clean NiSi(010) (Pnma setting, b the shortest axis), surface Si atom (bonded to 4 Ni and Si, and to N of the adsorbate; level with the adsorbate-free surface's top heavy atom) beside intact adsorbed NO, at a coverage of 0.89/nm² by r2SCAN on r2SCAN+rVV10 geometries (remark: the thin slab distorts; the surface is metastable, as it has a lower form; at best metastable, as a reacted form is lower) → ground-state Bader charge of Si 1.12 e, final-state Bader charge of Si, including the core-hole charge 0.41 e